DFT results

Within LAK on r2SCAN geometries, a Ga atom (bonded to 4 O; 3.86 Å from the defect) at interstitial H (charge +1; as a hydroxyl; nearest metals Zn at 2.3 Å, Zn at 2.4 Å, Ga at 2.5 Å, Ga at 2.8 Å and In at 3.2 Å) in amorphous InGaZnO4 generated with a cooling rate of 270 K/ps (remark: such values missed their lab check; a learned potential made the glass) is found to have a C_Q (e²qQ/h) of ⁷¹Ga of 11.4 MHz. A Ga atom (bonded to 4 O; to 5 O without the defect; 2.36 Å from the defect) at an O vacancy (charge +2; the missing O was bonded to 2 In, 1 Ga and 1 Zn; nearest metals Zn at 2.0 Å, Ga at 2.4 Å, In at 2.4 Å, In at 2.4 Å and Zn at 3.2 Å) in In-Ga-Zn oxide (amorphous, 2:1:2 metal atomic ratio) was studied in LAK on r2SCAN geometries (remark: such values missed their lab check; a learned potential made the glass; includes a lasting rearrangement of the glass), where its C_Q (e²qQ/h) of ⁷¹Ga equals 22.3 MHz.